First-principles data

According to hybrid DFT (HSE06), a (100) film of Ag₂BaGaGe (roughly 9 angstroms thick, using the ordered phase's crystallographic axes, outermost silver atoms replaced by zinc) (remark: doubtful) has an electronic density of states near the Fermi level (within about 0.2 eV) of 0.450 states/eV per atom.
At the DFT (LDA) level, Rh(Zr) in zircon (O₄SiZr) (1 out of 6) (remark: doubtful: the moment doesn't fit the electron count, so bands are partly filled on this k-mesh) shows a calculated largest gap near EF of 1.898 eV and a calculated occupied-unoccupied gap of 0.000 eV. Experimentally, undoped O4SiZr (body-centred tetragonal, I41/amd) has a band gap of 6.5 eV (approximate).
According to DFT (PBEsol), monoclinic ordered Sn₀.₅Ge₀.₅O₂(001) (space group C2/m) (22.3 Å thick layer) has an ionization potential (IP) of 8.3 eV.
According to DFT (LDA), trigonal CsKNaP(101̄0) (space group P3̄m1) (9.0 Å thick layer) has an ionization potential (IP) of 1.2 eV.
According to WC, a neutral Ru vacancy in LaRu2Ga3 (space group P6/mmm) (36-atom cell) has an electronic density of states near the Fermi level (within about 0.4 eV) of 0.809 states/eV per atom.
At the hybrid DFT (HSE06) level, tetragonal Al₃Co₂Nb(110) (space group P4/mmm) (6.0 Å thick layer) shows an electronic density of states near the Fermi level (within about 0.2 eV) of 0.525 states/eV per atom.
According to PBEsol+SOC, Ir substituting for Si in orthorhombic MgSiN2 (space group Pna21) (1 in 8) has a total spin moment per cell of 0.973 μB, a largest atomic spin magnetic moment of 0.473 μB and a largest orbital moment magnitude on any atom of 0.119 μB.
At the rVV10 level, a sheet of monoclinic ordered Hf₀.₇₅Zr₀.₂₅Se₀.₂₅Te₁.₇₅ (space group Cm) (2 monolayers) shows an electronic density of states near the Fermi level (within about 0.2 eV) of 0.212 states/eV per atom.
According to DFT (r2SCAN), Te(Ti)[0] (7-fold site) in rhombohedral Te₃Ti₂ (space group R3̄) (30 atoms/cell) has an electronic density of states near the Fermi level (within about 0.4 eV) of 0.756 states/eV per atom.
At the N12-SX level, tetragonal ordered CdSe₀.₂₅S₀.₂₅Te₀.₅ (space group I4̄) (remark: doubtful: it includes the strain energy of another functional's geometry) shows an excess enthalpy over a mechanical mixture of I4̄2d Cd₂SeTe and I4̄2d Cd₂STe of 0.651 meV atom⁻¹.
At the DFT (PBEsol) level, tetragonal Ag₄BaSb₂(100) (space group P4₂/mnm) (4.2 Å thick layer) shows an electronic density of states near the Fermi level (within about 0.2 eV) of 0.264 states/eV per atom.
At the HSEsol level, trigonal ordered Hf₀.₆₂₅Zr₀.₃₇₅C (space group P3m1) shows an electronic density of states near the Fermi level (within about 0.4 eV) of 0.154 states/eV per atom.
According to hybrid DFT (HSE06), tetragonal Np(100) (space group P4/nmm) (6.8 Å thick layer) has a vacuum work function of 3.5 eV.
According to SOGGA, orthorhombic Ta₂Ti₂Zn(010) (space group Fmmm) (8.7 Å thick layer) has a vacuum work function of 4.4 eV.
According to MS-B86bl, tetragonal Cu₂NiSi (space group I4̄m2) has an electronic density of states near the Fermi level (within about 0.2 eV) of 0.409 states/eV per atom and a mean Fermi speed of 7.146 10⁵ m/s.
According to r2SCAN+SOC, Re(W) (site 2 of 2) in orthorhombic Mo₄TaW₃ (space group Pmmm) (1 out of 12) has a substitution energy E_sub of 0.0 eV.
According to r2SCAN+D3(BJ)-ATM, S(N) (next to 3 Hf, 1 Sc and 2 Zr) in monoclinic Hf₂N₄ScZr (space group P2/m) (1 out of 16) has an electronic density of states near the Fermi level (within about 0.4 eV) of 0.278 states/eV per atom.
At the hybrid DFT (HSE06) level, monoclinic BiCa₂Pd₂(010) (space group C2/c) (5.6 Å thick layer) (remark: doubtful: it includes the strain energy of another functional's geometry) shows a surface energy γ of 0.7 J m⁻².
At the PET-MAD-S 1.6 (machine-learned potential) level, Snᵢ[0] in monoclinic Pb₄S₄SeSn (space group C2/m) (30-atom supercell, referenced to the pure elements) shows an E_f of 2.8 eV.
At the SevenNet-0 (machine-learned potential) level, Ti(Fe) in epsilon-FeSi (space group P2₁3) (1 out of 16) shows a substitution energy E_sub of -0.2 eV.
At the DD-PBE0 level, Va(V)[0] in orthorhombic InO₄V (space group Pnc2) (24 atoms/cell) shows a calculated largest gap near EF of 0.972 eV, a calculated occupied-unoccupied gap of 0.967 eV, a total spin moment per cell of 5 μB and a largest atomic spin magnetic moment of 0.756 μB.
According to SevenNet-0 (machine-learned potential), cubic CaO₆RuSr₂ (space group Fm3̄m) (remark: not the ground state) has an E_form of -2.2 eV per atom.
At the DFT (PBEsol) level, AuSn5P4 (space group I4/mmm) shows an electronic density of states near the Fermi level (within about 0.2 eV) of 0.392 states/eV per atom, a shear modulus (VRH average) of 35.35 GPa, a modulus of elasticity (Hill average) of 92.84 GPa, an elastic stiffness c11 of 128.9 GPa, an elastic stiffness c12 of 79.86 GPa and an elastic stiffness c13 of 38.05 GPa.
At the optB88-vdW level, Al(Zn) in orthorhombic Mg₅Zn (space group Pmmm) (1 out of 12) (remark: doubtful: it includes the strain energy of another functional's geometry) shows a substitution energy E_sub of 0.2 eV.